First-principles data

According to DFT (r2SCAN), a Ga atom (bonded to 4 O; 2.31 Å from the defect) at interstitial H (charge -1; as a hydroxyl; nearest metals Ga at 2.3 Å, Zn at 2.6 Å, In at 2.8 Å, In at 2.8 Å and Zn at 2.9 Å) in InGaZnO<sub>4</sub> in a low-density amorphous state at 5.53 g/cm³ (remark: not checked against measurements; a learned potential made the glass; it may ionize in a larger cell; metals trap two of the electrons, and in HSE06 such forms are almost never as stable as charge +1; includes a lasting rearrangement of the glass; without the cell's charged background, about 0.2 eV higher per unit of positive charge; with the core hole its sign may differ) has an initial-state contribution to the Ga 1s binding energy shift from the average over Ga atoms in the defect-free film of 0.19 eV and a Ga 1s BE shift (initial state only, same atom, defective minus pristine) of 0.20 eV.